PBEsol run on SiO₂ (amorphous, surface OH: 4.1 nm⁻²), band of the symmetric C-H stretch of CH3 bonded to Si (2 modes per cell) at the reacting site after the step O-H* + SiMe3(NEt2) → O-SiMe2(NEt2)* + CH4, cell covering 1.5 square nanometres (remark: such values missed their lab check in r2SCAN+rVV10; one small patch, and a learned potential made the glass; the product may have lower forms) finished: harmonic vibrational frequency (intensity-weighted average) = 2952 cm⁻¹